Computed values

DFT-r2SCAN predicts that Co$_{9}$Si$_{4}$Tb (space group I4/mcm) has a plasma frequency of 2.35 eV, a rms Fermi velocity of 2.92 ×10⁵ m/s, a resistivity times mean free path of 29.5 ×10⁻¹⁶ Ω m², a lowest plasma frequency of 2.25 eV, a highest plasma frequency of 2.52 eV and a resistivity times mean free path along best axis of 25.8 ×10⁻¹⁶ Ω m². DFT-r2SCAN predicts that Ag$_{8}$AlMg$_{2}$ (space group Immm) has a plasma frequency of 6.19 eV, a rms Fermi velocity of 9.46 ×10⁵ m/s, a resistivity times mean free path of 13.2 ×10⁻¹⁶ Ω m², a lowest plasma frequency of 4.76 eV, a highest plasma frequency of 6.88 eV and a resistivity times mean free path along best axis of 11.3 ×10⁻¹⁶ Ω m². DFT-r2SCAN gives La$_{3}$Sc$_{2}$Sn$_{3}$ (space group P6$_{3}$/mcm) a plasma frequency of 1.61 eV, a rms Fermi velocity of 2.32 ×10⁵ m/s, a resistivity times mean free path of 49.3 ×10⁻¹⁶ Ω m², a lowest plasma frequency of 1.43 eV, a highest plasma frequency of 1.91 eV and a resistivity times mean free path along best axis of 38.3 ×10⁻¹⁶ Ω m². DFT-r2SCAN predicts that Au$_{3}$Mg$_{2}$Zn$_{4}$ (space group C2/m) has a plasma frequency of 6.76 eV, a rms Fermi velocity of 11.7 ×10⁵ m/s, a resistivity times mean free path of 13.1 ×10⁻¹⁶ Ω m², a lowest plasma frequency of 6.06 eV, a highest plasma frequency of 7.34 eV and a resistivity times mean free path along best axis of 11.7 ×10⁻¹⁶ Ω m². DFT-r2SCAN gives As$_{2}$GaNi$_{8}$ (space group Immm) a plasma frequency of 3.53 eV, a rms Fermi velocity of 3.40 ×10⁵ m/s, a resistivity times mean free path of 14.2 ×10⁻¹⁶ Ω m², a lowest plasma frequency of 3.00 eV, a highest plasma frequency of 4.08 eV and a resistivity times mean free path along best axis of 10.9 ×10⁻¹⁶ Ω m². DFT-r2SCAN gives CuMg$_{14}$Zn (space group P$\bar{6}$m2) a plasma frequency of 5.89 eV, a rms Fermi velocity of 9.14 ×10⁵ m/s, a resistivity times mean free path of 13.8 ×10⁻¹⁶ Ω m², a lowest plasma frequency of 5.74 eV, a highest plasma frequency of 6.18 eV and a resistivity times mean free path along best axis of 13.0 ×10⁻¹⁶ Ω m². DFT-r2SCAN gives Mg2RhIn3 (space group Pmma) a plasma frequency of 4.39 eV, a rms Fermi velocity of 6.88 ×10⁵ m/s, a resistivity times mean free path of 18.9 ×10⁻¹⁶ Ω m², a lowest plasma frequency of 3.61 eV, a highest plasma frequency of 5.36 eV and a resistivity times mean free path along best axis of 13.5 ×10⁻¹⁶ Ω m². DFT-r2SCAN predicts that AgSb (space group C2/m) has a plasma frequency of 6.69 eV, a rms Fermi velocity of 12.4 ×10⁵ m/s, a resistivity times mean free path of 14.2 ×10⁻¹⁶ Ω m², a lowest plasma frequency of 4.77 eV, a highest plasma frequency of 9.08 eV and a resistivity times mean free path along best axis of 8.39 ×10⁻¹⁶ Ω m².